First-principles data

BaSrLa2Cu2S6 (Amm2)
functional: r2SCAN meta-GGA
photon energy at which the absorption coefficient reaches 10 μm⁻¹: 3.108 eV
optical reflectivity at a wavelength of 589 nm: 22.08 %
n at 589 nm: 2.772
optical extinction coefficient at a wavelength of 589 nm: 0.047
n at 193 nm: 2.188
optical extinction coefficient at a wavelength of 193 nm: 1.561